amorphous SiO$_{2}$ surface bearing 4.1 OH groups per nm², bis(cyclopentadienyl)dimethylhafnium adsorbed on a full inhibitor layer of butylphosphonic acid (bound by BuPO3H2 + OH* → PC4H10O3* + H2O; 3.4 per nm²), 1.45 nm² of surface per supercell
functional: optB88-vdW//r2SCAN+rVV10
remark: not checked against measurements; one patch of a glass that a learned potential made; the slab has a lower form
molecular adsorption energy (negative if bound): -1.10 eV

zirconium nitride (ZrN) (Fm-3m), freestanding [100]-oriented nanowire, 0.63 nm in diameter,, 12-atom Zr$_{6}$N$_{6}$ repeat unit
functional: DFT (r2SCAN)
remark: this method missed its lab check on elements' work functions
work function: 2.47 eV

amorphous ternary oxide containing indium and zinc in a mole ratio of 1 to 3, O atom (bonded to 2 In and 2 Zn; 3.13 Å from the defect) at an O vacancy (charge 0; the missing O was bonded to 1 In and 3 Zn; nearest metals Zn at 1.7 Å, Zn at 1.9 Å, In at 2.2 Å, Zn at 2.4 Å and Zn at 3.1 Å)
functional: HSE06 on r2SCAN geometries
remark: such values missed their lab check; a learned potential made the glass; it may ionize in a larger cell; the sign means little, as η is near 1
quadrupole coupling C_Q of ¹⁷O: 3.53 MHz

PdSi (Pnma), jump of one host Si atom into a neighboring Si vacancy, 3.54 Å jump with fractional vector -0.5, 0, 0.36
functional: r2SCAN + a wind-force scattering model
remark: this method missed its lab check; its sign is often wrong in transition metals
electron-wind coefficient K, the wind's effective charge times the resistivity (negative if pushed along the electron flow) (current along the jump): -105 μΩ cm
electron-wind coefficient K, the wind's effective charge times the resistivity (negative if pushed along the electron flow) (current along a): -115 μΩ cm
electron-wind coefficient K, the wind's effective charge times the resistivity (negative if pushed along the electron flow) (current along c): -89 μΩ cm

H interstitial in amorphous In$_{2}$O$_{3}$, per-site values, averaged
functional: DD-PBE0
remark: a learned potential made the glass; not checked against measurements
lowest single-hop barrier (charge +1, the proton moves to another O): 0.59 eV

reaction Al(Me-amd)I2* → AlI2* + Me-amd* on Al-terminated θ-CuAl2(001), Me-amd: N,N'-dimethylacetamidinate
functional: harmonic transition-state theory on optB88-vdW//rev-vdW-DF2
remark: the same calculation in rev-vdW-DF2 missed its lab check on barriers; only an estimate, as no saddle converged
log10 of the forward rate constant in s⁻¹ (200 °C): 10.4
log10 of the forward rate constant in s⁻¹ (300 °C): 11.1
log10 of the forward rate constant in s⁻¹ (400 °C): 11.5
log10 of the backward rate constant in s⁻¹ (300 °C, per site at unit coverages): 8.5
log10 of the reaction probability per collision from the gas (300 °C): 0.0

SiO$_{2}$/Si(001) (model 2), Si atom (bonded to 1 O at 1.61 Å, 1 Cl at 2.26 Å and 2 Si at 2.39 to 2.40 Å; bonded to the added Cl; 1.5 Å into the Si from the interface) at a regular Si-Si bond with added Cl (charge +1; 1.5 Å into the Si from the interface) in a stack
functional: PBEsol ΔSCF on HSE06 geometries
remark: atoms' shifts narrowly missed their lab check; one small model of the interface; the named bond stays whole, and another breaks; the frozen core made Si's shifts 12% too large in test molecules
core-level Si 2p binding-energy shift (relative to the same atom without the defect): 0.63 eV
initial-state part of the Si 2p shift (relative to the same atom without the defect): 0.89 eV
final-state (screening) part of the Si 2p shift (relative to the same atom without the defect): -0.26 eV

the 180° domain wall on (10-10) in wurtzite Al0.667Ga0.333N, the zigzag inversion boundary IDB*, one random arrangement of 216 sites
functional: r2SCAN+rVV10
mean bond length of Al (inside a domain): 1.891 Å
mean bond length of Ga (inside a domain): 1.942 Å
mean bond length of Al (at the wall): 1.885 Å
mean bond length of Ga (at the wall): 1.936 Å